DFT-LDA predicts that MoWS4 (P-6m2) (+1% biaxial strain parallel to (0001)) has an energy relative to the unstrained cell of 2.974 meV/atom and a mean in-plane stress, positive in tension of 2.992 GPa.
PET-OMat-S+D3(BJ) (machine-learned potential) predicts that Ba4Hf3ZrS12 (P-1) (-1% uniaxial strain along [001]) has an energy relative to the unstrained cell of 0.820 meV/atom and a uniaxial stress, positive in tension of -1.110 GPa.
SevenNet-l3i5 (machine-learned potential) predicts that Sr2TiSnO6 (Fm-3m) (-2% biaxial strain parallel to (001)) has an energy relative to the unstrained cell of 10.62 meV/atom and a mean in-plane stress, positive in tension of -6.789 GPa.
GGA-PBE predicts that SnSiGe2 (P-4m2) (uniaxial strain ε = -3% along [100]) has an energy relative to the unstrained cell of 7.073 meV/atom and a uniaxial stress, positive in tension of -2.989 GPa.